First-principles data

crystal; space group; system; functional; remark; result
monoclinic In5NP2As2; Cm, #8; neutral In_i, 30-atom cell; r2SCAN meta-GGA; -; largest shift of a host atom 3.026 Å
hexagonal VTi2C(11-20) surface; P63/mmc, #194; 5.9 Å film; HSEsol; -; calculated band gap 0.00 eV
rhombohedral WNbTa2C4; R3m, #160; -; DFT (PBEsol); -; "density of states within about 0.2 eV of the Fermi level 0.342 states/eV per atom; shear modulus (Hill average) 219.5 GPa; Young's modulus (Hill average) 544.4 GPa; elastic constant C11 624.9 GPa; elastic constant C12 187.4 GPa; elastic constant C13 234.6 GPa"
tetragonal Sn3GaCu4Sr2; P-4m2, #115; neutral V_Sn (5-fold site), 30-atom cell, from the pure elements; HSE06 hybrid DFT; doubtful: it includes the strain energy of another functional's geometry; defect formation energy 1.68 eV
In4Ga3PAs6; P1; neutral In-on-Ga antisite (site 1 of 3), 28-atom cell, from the pure elements; HSE06 hybrid DFT; doubtful: it includes the strain energy of another functional's geometry; defect formation energy 0.25 eV
orthorhombic FeAgF4; Cmcm, #63; -; r2SCAN meta-GGA; not the ground state; largest spin moment on one atom 4.146 μB
orthorhombic CdMgTe2; Pmm2, #25; Bi_Te (site 6 of 6), 16.7% Bi; DFT-LDA; doubtful; "net spin moment of the cell 0.275 μB; largest spin moment on one atom 0.074 μB"
orthorhombic VNbO5; Pnma, #62; C_O (site 3 of 4), 1 in 20; r2SCAN meta-GGA; -; substitution energy 7.75 eV